Task: estimate the DFT-r2SCAN result for WRu$_2$Be (110) (space group Fm$\bar{3}$m).
Answer: surface energy per unit area 3.16 J m⁻²

Task: estimate the DFT-r2SCAN result for Pt$_7$Au (331) (space group Fm$\bar{3}$m).
Answer: surface energy per unit area 1.79 J m⁻²